Calculated properties

[DFT-r2SCAN] N_O defect in a-Ga-Zn-O (Ga/Zn = 2/1), charge +1, as N bonded to an O, with O bonded to Ga at 1.84 Å, Zn at 2.12 Å, and N bonded to Ga at 1.83 Å, Ga at 1.87 Å (remark: a learned potential made the glass): O-N bond length = 1.524 Å, highest harmonic wavenumber of the defect's atoms, with the host held = 897 cm-1, Bader charge of that O = -0.91 e, Bader charge of that N = -0.93 e